- ordered In₀.₅Sc₀.₅N (P3m1): DFT (PBEsol) (remark: without LO-TO splitting) highest phonon wavenumber at q = 0 (without LO–TO splitting) 560 1/cm
- In2MnGeTe5 (P3m1): HSE03 highest spin magnetic moment among all atomic sites 4.390 μB
- Pt₃Zn₃Sn₂ (P-6m2): DFT (PBEsol) N(E) within ~0.2 eV of EF 0.346 states/eV per atom
- HfZrO4 (P-4m2): SevenNet-0 (machine-learned potential) average volume per atom 11.5 Å3/atom
- ordered In₀.₂₅Ga₀.₇₅S (P3m1), +1% biaxial strain in the (0001) plane: r²SCAN+D3(BJ) electron band mass 0.21 m₀
- InGaO₃ (R3c): HSE06@PBE calculated direct band gap 3.349 eV; vs expt.: InGaO3 (β-Ga2O3 type, C2/m): band gap 3.3 eV (approximate)
- ordered Sn₀.₅Ge₀.₅ (Pm), +2.25% shear strain between [010] and [001]: GFN1-xTB (tight binding) ΔE vs. the undeformed cell 1.021 meV/atom, shearing stress 0.492 GPa
- FePdNi (Imm2), -3% uniaxial strain along [010], other dimensions held: EAM (force field) ΔE vs. the undeformed cell 6.234 meV/atom, σ_uniaxial (tensile > 0) -5.277 GPa
- ordered MoSe₀.₇₅Te₁.₂₅ (Pm), -3% biaxial strain in the (001) plane, other dimensions held: DFT-LDA (remark: doubtful) electron band mass 0.43 m₀
- SrCaHfRuO6 (F-43m): DFT (PBEsol) N(E) within ~0.2 eV of EF 0.273 states/eV per atom, spin polarization around the Fermi energy -83.01 %, highest spin magnetic moment among all atomic sites 1.391 μB
- SmOs₃Pb₂ (P6/mmm), at 3 GPa: DFT (PBEsol) total magnetic moment per atom 0.82 Bohr magnetons per atom
- Mg₄TiN₄ (P-43m): revPBE hole conductivity effective mass (directional harmonic mean) 1.329 m₀
- Pb2CGe (P3m1): DFT (PBE) (remark: doubtful) N(E) within ~0.2 eV of EF 0.374 states/eV per atom, avg. Fermi velocity vF 4.048 10⁵ m/s
- CuNi2O3 (Cmmm): DFT (PBE) (remark: doubtful) E_f -0.50 eV atom⁻¹
- ordered Sn₀.₅Ge₀.₂₅Si₀.₂₅O₂ (Cmmm), -1% uniaxial strain along [010]: DFT (PBEsol) longest Si–neighbour distance in the first coordination sphere 1.845 Å, mean lateral strain ε_lat 0.089 %
- hexagonal BaVSe3 (P63/mmc), no spin: MS2 (remark: doubtful: it includes the strain energy of another functional's geometry) total energy referenced to the ferromagnetically initialised calculation 296.1 meV per V atom
- ZnSc₂S₂Se₂ (Cmm2): DFT-LDA bulk modulus B0 37 GPa
- CuPt-ordered In₀.₅Ga₀.₅Sb: SevenNet-0 (machine-learned potential) average volume per atom 33.3 Å3/atom
- ordered Sn₀.₅Ge₀.₅Se₀.₅Te₀.₅ (Pmc2₁): r²SCAN+rVV10 E_f -0.24 eV atom⁻¹
- demicheleite-(Br) (BiSBr), +0.75% uniaxial strain along [010]: PBE+D3(BJ) longest Bi–neighbour distance in the first coordination sphere 3.046 Å, mean lateral strain ε_lat -0.283 %
- Bi₂RuLaO₆ (R3): DFT (PBEsol) volumetric mass density 8.456 g/cc, average nearest-neighbor distance 2.138 Å, unit-cell parameter a 5.887 Å, unit-cell edge length c 14.80 Å, mean distance d_avg of the 6 nearest atoms from the La site 2.384 Å
- ordered Mg₀.₅Zn₀.₅O (I-42d): rigid-ion Morse (force field) energy relative to the ordered Cmmm structure 0.624 meV/atom
- InAuS₃ (C2/c), +1.2% biaxial strain in the (100) plane: DFT (PBE) longest In–neighbour distance in the first coordination sphere 2.950 Å, out-of-plane strain ε⊥ for the (100) orientation -1.034 %
- Ag (Fm-3m): GFN1-xTB (tight binding) aggregate compressional wave velocity VP 3.884 km s⁻¹, polycrystalline transverse sound velocity 1.554 km s⁻¹, θD from the mean sound velocity 196.7 K; vs expt.: longitudinal speed of sound 3.6 km/s (isotropic), transverse speed of sound 1610 m/s (298 K), Debye temperature 215 K (fcc)
- Hf4CrCN4 (R3m): r2SCAN meta-GGA N(E) within ~0.2 eV of EF 0.233 states/eV per atom, spin polarization around the Fermi energy -8.78 %, highest spin magnetic moment among all atomic sites 2.378 μB
- Eu₂PtAu (Fm-3m), +2.4% biaxial strain in the (001) plane, other dimensions held: DFT (PBEsol) (remark: doubtful) N(E) within ~0.2 eV of EF 1.657 states/eV per atom, spin polarization around the Fermi energy 71.02 %
- NbMoN₂ (P-6), on the lattice of HfMoN2: DFT (PBEsol) N(E) within ~0.4 eV of EF 0.565 states/eV per atom
- CoPd₂Ni₃ (C2), -1% uniaxial strain along [001]: EAM (force field) average volume per atom 12.5 Å3/atom
- Cd2SeTe (P3m1), at 8 GPa: HSE06@PBE calculated band gap Eg 1.17 eV
- In₂GaP₂Sb (I4mm): PET-MAD-S 1.6 (machine-learned potential) (remark: without LO-TO splitting) highest phonon wavenumber at q = 0 (without LO–TO splitting) 296 1/cm
- Si₂CGe (P-4m2), +1% biaxial strain in the (001) plane: DFT (PBE) unit-cell parameter a 3.485 Å, unit-cell edge length c 5.091 Å, volumetric mass density 3.781 g/cc, average nearest-neighbor distance 2.089 Å, shortest C–neighbor distance in the first coordination shell 2.010 Å, longest C–neighbour distance in the first coordination sphere 2.010 Å
- fluorite-type CrH₂: r2SCAN meta-GGA (remark: not the ground state; doubtful) Voigt–Reuss–Hill shear modulus 64.16 GPa, aggregate Young's modulus Y (VRH) 151.6 GPa, elastic constant C11 161.2 GPa, elastic constant C12 38.41 GPa, elastic constant C44 66.09 GPa, Hill-averaged Poisson ratio 0.181